Simulation summary

gas-phase dissociation B2Br4⁺ → BBr2⁺ + BBr2, parent molecule: diboron tetrabromide / ωB97M-V//ωB97X-D3(BJ) (remark: not checked against measurements) / reaction energy for dissociation at 0 K 1.90 eV
a 6-atom Rh cluster on bare monoclinic HfO2(-111), lowest form found, unreacted with the surface / DFT (PBEsol) (remark: the same calculation in r2SCAN+rVV10 missed its lab check) / excess energy per atom relative to the bulk metal 1.98 eV / energy released per atom on forming the adsorbed cluster from free gas-phase atoms (positive if exothermic) 4.69 eV / energy to split into supported clusters of 4 and 2 atoms 2.06 eV / energy to split into supported clusters of 3 and 3 atoms 3.38 eV
polar Pca2₁ phase of Hf₀.₅Zr₀.₅O₂ with 6.25 cat.% Ce, (111) film biaxially strained by -3%, one Hf₁₅Zr₁₅Ce₂O₆₄ SQS, P reversal in 32 f.u., lowest path found, path unconstrained / DFT-LDA (remark: not checked against measurements; the path passes a structure below both polar states) / transition-state energy for polarization switching, relative to the initial polar state 5.7 meV per formula unit
Co (P63/mmc), cleavage through a sheet of Sn on Co sites in the (0001) plane, 4.78 Sn per nm² or 1 per 4 primitive cells of the plane, neutral cell, cut between atomic planes 1.98 Å apart / DFT (PBEsol) / cleavage stress σ at an opening of 2.2 Å (unrelaxed) 4.40 GPa
methylated amorphous SiO2 (a model of SiOCH), with 2.8 Si-CH3 and 1.4 OH per nm², inhibitor layer of hexafluoroacetylacetone (enol) (bound by Hhfac + OH* → C5HO2F6* + H2O), 1.45 nm² cell / HSE06-D3(BJ)//r2SCAN+rVV10 (remark: r2SCAN+rVV10 missed its lab check on layers' densities and losses; another form might fill its gaps; one patch of a glass that a learned potential made; the slab may have a lower form; this layer may not form) / reaction energy per additional molecule on increasing the coverage from 0 to 0.7 nm⁻² 0.13 eV / reaction energy per additional molecule on increasing the coverage from 0.7 to 1.4 nm⁻² 1.06 eV
transfer of one CH₃CH(CH₂)CH₃ ligand from adsorbed Al(CH₃CH(CH₂)CH₃)2Cl to the Al/Ir-terminated IrAl(110) surface to leave adsorbed Al(CH₃CH(CH₂)CH₃)Cl / harmonic transition-state theory on rev-vdW-DF2 (remark: this method missed its lab check on barriers; an adsorbate has partly split) / log10 kf(200 °C) in s⁻¹ 6.3 / log10 kf(300 °C) in s⁻¹ 7.5 / log10 kf(400 °C) in s⁻¹ 8.3
tetragonal (P42/nmc) ZrO2 with Li on 6.25% of the cation sites and compensating vacancies on 4.69% of the O sites, stress-free, one quasi-random Zr30Li2O61 cell / DFT (PBEsol) (remark: not checked against measurements; the tetragonal cell has distorted in this method) / pseudocubic lattice parameter, shortest axis 5.107 Å / median of the three pseudocubic lattice parameters 5.108 Å / largest pseudocubic lattice parameter 5.109 Å
zinc indium gallium oxide (ZnInGaO₄) (R3m, #160), calcium dopant on a zinc site, ordered structural model, uncharged defects at 1 × 10²⁶ m⁻³, orientation-averaged / HSE06 (partly with r2SCAN force constants) + T-matrix and Boltzmann transport (remark: the same calculation in r2SCAN missed its lab check; the real, disordered material conducts heat much less well) / phonon thermal conductivity at 300 K with the defect's mass mismatch but unchanged force constants 24.8 W/m-K / κ_lat at 300 K with the defect modeled as a pure force-constant perturbation 22.5 W/m-K